With optB86b-vdW, we obtain for cubic CuNbTi2 (#225) (fixed Ti2NbPd cell) a DOS near E_F (about ±0.2 eV) of 0.981 states/eV per atom and a Fermi-surface average of v_F of 2.609 10⁵ m/s.